Computed values

1. In<sub>2</sub>SeS (R3m, No. 160): revPBE+D3 (remark: doubtful: it includes the strain energy of another functional's geometry) mixing energy relative to InSe and InS in the R3m structure 7.398 meV per atom